Simulation summary

Task: estimate the DFT-r2SCAN result for Ni₃Pd₃Fe₂ (No. 47).
Answer: electronic density of states near the Fermi level (within about 0.4 eV) 0.644 states/eV per atom, spin polarization near the Fermi level -61.84 % and maximum local spin moment 3.425 Bohr magnetons

Q: What does DFT-PBEsol give for a Ge-on-C substitution in Rh₆Mg₂C (No. 225) (1/4 substitution)?
A: The electronic density of states near the Fermi level (within about 0.4 eV) is 0.853 states/eV per atom.

Task: estimate the optPBE-vdW result for a neutral Co-on-Al antisite defect in κ-AlCo₃C (No. 221) (35-atom supercell).
Answer: electronic density of states near the Fermi level (within about 0.4 eV) 0.848 states/eV per atom, spin polarization near the Fermi level -20.03 %, M_tot per cell 4.605 Bohr magnetons and maximum local spin moment 2.095 Bohr magnetons

Task: estimate the DFT (LDA) result for a Zn-on-Al substitution (next to 2 Ag and 10 Al) in Al₇Ag (No. 225) (1/28 substitution).
Answer: electronic density of states near the Fermi level (within about 0.4 eV) 0.382 states/eV per atom

Task: estimate the DFT-PBEsol result for CoRh₂Ir₈ (No. 12).
Answer: electronic density of states near the Fermi level (within about 0.4 eV) 1.090 states/eV per atom, spin polarization near the Fermi level 0.67 % and maximum local spin moment 0.560 Bohr magnetons

Q: What does DFT-r2SCAN give for SnPd₄Sr₂Ge₃ (No. 115)?
A: The electronic density of states near the Fermi level (within about 0.4 eV) is 0.468 states/eV per atom.

Q: What does DFT-PBEsol give for a neutral Ca monovacancy in Pd₂LaCaAs₂ (No. 164) (24-atom supercell)?
A: The electronic density of states near the Fermi level (within about 0.4 eV) is 0.524 states/eV per atom.

Task: estimate the DFT-PBEsol result for an Au-on-Sn substitution in cubic niobium-tin (1/8 substitution).
Answer: electronic density of states near the Fermi level (within about 0.4 eV) 1.131 states/eV per atom

Q: What does DFT-PBEsol give for Sn₅TeSe₅ (No. 2)?
A: The electronic density of states near the Fermi level (within about 0.4 eV) is 0.431 states/eV per atom.

Q: What does DFT-HSE06 give for a Co-on-Fe substitution in Al₃FeRu₄ (No. 123) (1/4 substitution)?
A: The electronic density of states near the Fermi level (within about 0.4 eV) is 0.465 states/eV per atom, the spin polarization near the Fermi level is -4.99 %, the M_tot per cell is 4.135 Bohr magnetons and the maximum local spin moment is 3.311 Bohr magnetons.

Q: What does DFT-PBEsol give for Sr5Ca2 (C2/m)?
A: The electronic density of states near the Fermi level (within about 0.4 eV) is 1.328 states/eV per atom.

Q: What does DFT-PBEsol give for a neutral Pd-on-Au antisite defect in Au₆PdBa₂Si (No. 166) (30-atom supercell)?
A: The electronic density of states near the Fermi level (within about 0.4 eV) is 0.381 states/eV per atom.